[r2SCAN meta-GGA] Ba2PdPtH8 [C2/m]: average Ba-site bond length (12 nearest neighbors) = 2.865 Å